1. an extra W atom in hydrogenated amorphous silicon carbide (SiC:H) with 42% H, charge +1, mean over cells' lowest sites: DFT-r2SCAN (remark: the glass is a bond-switching model; an electronic state is unsure) net magnetic moment (spin) 1 Bohr magnetons
2. the reaction cyclo[C(O)CCH2CHCCCH2CH2]* → cyclo[C(O)CCHCHCCCH2CH2]* + H* on Ir(100): optB88-vdW//rev-vdW-DF2 (remark: the same calculation in rev-vdW-DF2 missed its lab check) activation energy from the adsorbed reactant 0.74 eV
3. hexagonal lanthanum oxide [P-3m1, no. 164], C atom occupying an O lattice site, net magnetization 1 μB (q = +1), 2 μB (q = 0), metastable geometry for q = +1: DD-r²SCAN (remark: one charge is never the lowest (negative U); a lower electronic state was found; such values missed their lab check) classical (Franck-Condon) emission energy for radiative electron capture at charge +1 2.93 eV, optical ionization energy (vertical) for electron detrapping from charge 0 4.51 eV
4. wurtzite ZnO co-doped with Li (16.7% of cation sites) and Ga (16.7% of cation sites), zero pressure, one Zn32Li8Ga8O48 SQS, single-domain state: DFT (LDA) (remark: the same calculation in r2SCAN+rVV10 missed its lab check) piezoelectric tensor component d33 13.1 pm/V, piezoelectric tensor component d31 -6.2 pm/V, piezoelectric tensor component d15 -13.5 pm/V, clamped-film piezoelectric coefficient d33,f along c 7.00 pm/V
5. the reaction Rh(EtCp)(cod)* → Rh(EtCp)* + cod* on Rh(111) precovered with 5.7 NH per nm², 1.57 nm² cell, cod: 1,5-cyclooctadiene: harmonic transition-state theory on optB88-vdW//rev-vdW-DF2 (remark: the same calculation in rev-vdW-DF2 missed its lab check on clean surfaces' barriers; the barrier may be too high, as the path starts above the reactants' lowest state; DFT didn't follow the whole path; may be too fast, as any rise to the separated fragments isn't counted) log₁₀ of the forward rate constant k_f (s⁻¹) at 200 °C -13.1, log₁₀ of the forward rate constant k_f (s⁻¹) at 300 °C -8.4, log₁₀ of the forward rate constant k_f (s⁻¹) at 400 °C -5.2, log10 of the reactive sticking coefficient at 300 °C, neglecting site blocking by the layer -16.3
6. thermal ALD of W on W(110) from W((CH3)3CN)2(N(CH3)2)2, then SiH4, doses: 10 Pa for 2 s then 100 Pa for 10 s, with 5 s purges: a mean-field microkinetic model on RPBE//rev-vdW-DF2 (worse than guessing on published processes) (remark: this model missed its lab check; the model has no sink for the precursor's carbon, so any that stays limits growth; no growth of W, with solid WSi2 favoured; that may be false, as this functional puts deposition too far uphill) net per-cycle W growth at 100 °C 0.00 atoms/nm², net per-cycle W growth at 200 °C 0.00 atoms/nm², net per-cycle W growth at 300 °C 0.00 atoms/nm², net per-cycle W growth at 400 °C 0.00 atoms/nm²
7. beta-Ga2O3 [C2/m], Fe on Ga's site next to Li on Ga's site, charge 0, spin 5/2, on the Ga site with 4 O at a mean 1.84 Å and the Ga site with 6 O at a mean 2.00 Å, about C1 symmetry, nucleus: Ga with 6 O at 1.92 to 2.09 Å, 5.61 Å from the atom with the most spin: PBEsol on HSE06 geometries (remark: not a gapped ground state in this method) e²qQ/h for ⁶⁹Ga 10.8 MHz, spin density integrated over the atom's Voronoi cell -0.005 electrons
8. rock-salt magnesium oxide, B atom occupying a Mg lattice site next to an Al atom occupying a Mg lattice site, charge +1, spin 1/2, about Cs symmetry, nucleus: O with 6 Mg at 2.09 to 2.12 Å, 2.99 Å from the atom with the most spin: PBEsol on HSE06 geometries a_iso(¹⁷O) -16.9 MHz, anisotropic ¹⁷O hyperfine coupling constant b (A∥ = a + 2b) -0.34 MHz, ¹⁷O quadrupolar coupling constant C_Q 0.39 MHz, spin density integrated over the atom's Voronoi cell 0.004 electrons
9. thermal ALD of Mo on Mo(111) from MoH2Cp2, then NH3, doses: 10 Pa for 2 s then 100 Pa for 10 s, with 5 s purges: a mean-field microkinetic model on rev-vdW-DF2 (worse than guessing on published processes) (remark: this model missed its lab check; the precursor already loosens a ligand as it lands; the model has no sink for the precursor's carbon, so any that stays limits growth; saturation is unsure, as dense layers rebuild the surface; no growth of Mo, with solid MoC favoured; that may be false, as this functional puts deposition too far uphill) net per-cycle Mo growth at 300 °C 0.00 atoms/nm², net per-cycle Mo growth at 400 °C 0.00 atoms/nm²
10. uncoated AlN(10-10) substrate, ordered monolayer of the sulfonic acid C10H5F17O3S (R-SO3H → RSO3* + H*, R = 1H,1H,2H,2H-perfluorodecyl, H* on a surface anion), 2.16 molecules/nm², 1 per cell: rev-vdW-DF2 (remark: not checked against measurements) per-molecule reaction energy ΔE_r (from the uncoated surface and gaseous reactant, ΔE_r < 0 favorable) -5.55 eV, grafting energy per unit area from the vapour onto the ungrafted surface (negative = favourable) -12.0 eV/nm²
11. silicon-I, substitutional B next to substitutional Au, lowest formation energy configuration for each q: DFT-HSE06 (remark: the spin is unsure) ε(+1/0) − E_VBM at ΔV/V = -1.5% (hydrostatic) 0.214 eV, ε(+1/0) − E_VBM at ΔV/V = +1.5% (hydrostatic) 0.236 eV, defect level E(+1/0) − E_v in the most stable orientation, uniaxially stressed along [110] to -1% strain 0.100 eV, defect level E(+1/0) − E_v in the most stable orientation, uniaxially stressed along [110] to +1% strain 0.174 eV
12. amorphous In-Ga-Zn oxide (In:Ga:Zn = 1:1:2), Zn atom (neighbours O at 1.83, 1.90 and 1.92 Å; nearest metal Zn at 2.84 Å; 2.75 Å from the defect) at an O vacancy (charge +2; the missing O was bonded to 2 In and 2 Zn; nearest metals Zn at 1.8 Å, In at 2.3 Å, In at 2.3 Å, Zn at 2.8 Å and Ga at 3.3 Å): LAK ΔSCF on r²SCAN geometries (remark: not checked against measurements; a learned potential made the glass; without the cell's charged background, about 0.2 eV higher per unit of positive charge) ΔE_B(Zn 2p) with respect to the pristine-film Zn average 0.75 eV
13. monolayer PtSSe on monolayer SnS2, S-Pt-Se from the bottom, in AbC BcA stacking, stacking sequence read from the bottom up, capital letters denote anions, lattice-matched by strain: optB86b-vdW (remark: not checked against measurements) electrostatic potential difference (vacuum above minus vacuum below) 667.9 mV, ω_shear (rigid layers) 18.3 cm^-1, interlayer breathing mode frequency in the rigid-layer approximation 32.4 cm^-1
14. Mg_2 adsorbed on 4H-SiC(0001) precovered with 1 ML of H (one atop each topmost Si), lowest-energy isomer identified, without surface reaction: r²SCAN+rVV10 (remark: this method missed its lab check) binding energy per atom relative to isolated adatoms (positive = bound) 0.09 eV, energy required to detach a single atom from the cluster onto the bare surface as an isolated adatom 0.18 eV, per-atom energy with the bulk metal as zero 1.63 eV, energy released per atom on forming the adsorbed cluster from free gas-phase atoms (positive if exothermic) 0.19 eV
15. alpha-alumina, Sc atom occupying an Al lattice site, charge state +1, total spin 1/2, approximate point group C1: DD-PBE0 on HSE06 geometries spin population summed over all Al atoms -0.02 electrons, spin population summed over all O atoms 1.02 electrons, spin population summed over all Sc atoms 0.00 electrons
16. NiCp(NO) adsorbed on Si-terminated NiSi2(111) precovered with 15.6 Si per nm², 1.15 nm² cell: r²SCAN+rVV10//rev-vdW-DF2 (remark: the same calculation in rev-vdW-DF2 missed its lab check on clean surfaces; the surface itself rearranges) adsorption energy E_ads (negative = bound) -1.58 eV, adsorption energy difference from the bare surface (positive if weaker) 0.26 eV